DFT results

crystal	system	functional	remark	length of the new O-Hf bond in the product [Å]
amorphous HfO2 with 6.7 OH per nm²	reaction CHO2* + H2O → HCOOH + OH* at a full inhibitor layer of HCOOH (bound by HCOOH + OH* → CHO2* + H2O; 6.7 per nm²), 1.19 nm² cell	r2SCAN+rVV10	one patch of a glass that a learned potential made	2.16